Compound & Space group & System & Theory & Remark & Result \\
\hline
α-zirconium & P6$_{3}$/mmc, #194 & - & PBEsol & - & density of states within about 0.2 eV of the Fermi energy 1.038 states/eV per atom; mean magnitude of the group velocity on the Fermi surface 3.249 10⁵ m/s \\
(11$\bar{2}$0) Ti$_{2}$CN surface & R$\bar{3}$m, #166 & d$_{slab}$ = 6.1 Å & PET-MAD-S 1.6 (machine-learned potential) & - & surface formation energy 3.4 J m-2 \\
(010) FeNiSi$_{2}$ surface & Pmn2$_{1}$, #31 & d$_{slab}$ = 5.3 Å & PBEsol & doubtful & workfunction 5.0 eV \\
rutile VO2 & P42/mnm & - & r²SCAN & - & density of states within about 0.2 eV of the Fermi energy 0.461 states/eV per atom; spin polarization ratio near the Fermi energy 100 %; maximum atom-resolved spin moment 1.118 μB \\